| compound | symmetry | method | result |
|---|---|---|---|
| tetragonal RbMg₄Sb₂As | #123 | r²SCAN+rVV10 | ⟨V_Bader⟩(Rb) 31.0 Å^3; ⟨V_Bader⟩(Mg) 7.5 Å^3; ⟨V_Bader⟩(Sb) 60.5 Å^3; ⟨V_Bader⟩(As) 48.0 Å^3 |
| rhombohedral SrLa₂P | #160 | r²SCAN+rVV10 | unscreened Drude ħω_p 1.33 eV; minimum unscreened plasma energy over polarizations 1.27 eV; energy of the lowest plasmon mode 10.78 eV; plasmonic FOM (−Re ε/Im ε) at 633 nm 0.16; solar absorptivity of the opaque material 55 %; fraction of daylight transmitted by a 10-nm-thick film 53 % |